When the (010) surface of CoPt2Ni3 (Cm) (3.9 Å film) is calculated with DFT (r2SCAN), the vacuum work function is 4.7 eV.